α-cristobalite SiO2(101) surface with 4.9 single silanol groups per nm², band of the Si-O stretch of OH bonded to Si (mixed with the motion of the slab's own bonds; 2 modes per cell) at the reacting site before the step O-HfBr3* + NH3 → O-HfBr2(NH2)* + HBr (earlier: HfBr4 binds at O-H and loses Br as HBr), simulation cell of 1.6 nm² by HSE06-D3(BJ) (remark: such values missed their lab check in r2SCAN+rVV10) -> harmonic wavenumber (intensity-weighted mean) 986 cm-1
GaN, complex formed by a lithium substitutional on gallium and a manganese substitutional on gallium (Li_Ga–Mn_Ga), charge -2, Cs symmetry, local vibrational mode: the 3rd highest of 8, in a phonon gap by PBEsol at r2SCAN's lattice (remark: its lab check passed, but had no case like this) -> harmonic wavenumber 499 cm-1
InGaZnO4 (amorphous, surface OH: 6.9 nm⁻²), gain peak (mostly the O-H stretch of hydrogen-bonded OH bonded to Ga and In) in the infrared difference spectrum (after less before, reacting groups only, field normal to the surface, 20 cm-1 line width) of the step O-H* + AlMe3 → O-AlMe2* + CH4, simulation cell of 1.2 nm² by r2SCAN+rVV10 (remark: such values missed their lab check in r2SCAN+rVV10; one small patch, and a learned potential made the glass; the product may have lower forms) -> harmonic wavenumber 3444 cm-1
β-Si3N4(0001) with surface densities of 6.0 nm⁻² for NH2 and 6.0 nm⁻² for NH, band of the N-C stretch of CH2 bonded to C and N (mixed with the rock of CH3 bonded to C; C-C stretch of CH3 bonded to C; one mode per cell) at the reacting site after the step N-Hf(NH2)(NEtMe)2* + NH3 → N-Hf(NH2)2(NEtMe)* + HNEtMe (earlier: Hf(NEtMe)4 binds at N-H and loses NEtMe as HNEtMe, then NH3 replaces the grafted group's NEtMe with NH2, releasing HNEtMe), simulation cell of 1.5 nm² by GGA-PBEsol (remark: such values missed their lab check in r2SCAN+rVV10; the product may have lower forms) -> harmonic wavenumber 876 cm-1